At the HSE level, the (100) tetragonal EuCuGa3 surface (space group I4mm, tetragonal) (4.2 Å thick film) (remark: not the ground state) shows a spin polarization near the Fermi level of -25.71 % and a highest spin moment of any atom of 7.018 Bohr magnetons.

At the r²SCAN level, the (11-20) trigonal CeAl2Ge2 surface (space group P-3m1, trigonal) (8.5 Å thick film) (remark: doubtful) shows a spin polarization near the Fermi level of 36.54 %.